Fe2Au6Cu (space group C2/m) by MACE-MPA-0 (machine-learned potential) -> energy of formation 0.1 eV per atom
cubic Ba$_2$NaO$_6$At (space group Fm$\bar{3}$m, #225) by DFT (PBEsol) (remark: doubtful) -> hole mass (harmonic mean over directions) 1.552 m_e
trigonal Ir$_8$HfMg$_3$ (space group P3m1, #156), using the Mg$_3$HfCo$_8$ cell parameters by DFT (PBEsol) -> density of states within about 0.4 eV of the Fermi level 0.443 states/eV per atom
monoclinic Sc$_4$AsSe$_4$ (space group C2/m, #12) by PET-OMAD-S (machine-learned potential) -> energy of formation -1.7 eV per atom
orthorhombic Al$_6$W$_2$Mo (space group C222, #21) by r2SCAN+rVV10 -> volume 15 Å³ per atom
monoclinic URbO$_3$Cl (space group P2$_1$/m, #11), +2% strain applied along the [100] axis by hybrid DFT (HSE06) -> calculated band gap 3.8 eV
orthorhombic RuMo$_3$CN (space group Imm2, #44), +1% strain applied along the [100] axis by DFT (LDA) (remark: doubtful: the average over energy may be far from the value at the Fermi level itself, and can even change the other way) -> density of states within about 0.2 eV of the Fermi level 0.689 states/eV per atom
C14N2H6SeS (space group P1), at 6 GPa by optB88-vdW -> calculated band gap 1.2 eV